GGA-PBE predicts that Al2SbAs (Pmm2) (3 + 3 superlattice) (remark: doubtful) has a static dielectric constant κ of 13.1.
In experiments on HfO2 (phase not stated), the static permittivity is 25 (bulk value). GGA-PBE gives anatase HfO2 a static dielectric constant κ of 13.4.
GGA-PBEsol gives CuPt-ordered GaP0.5As0.5 (remark: doubtful) a static dielectric constant κ of 14.1.
GGA-PBEsol predicts that ordered Al0.5Ga0.5N (P3m1, trigonal) (1 + 1 superlattice) has a static dielectric constant κ of 9.4.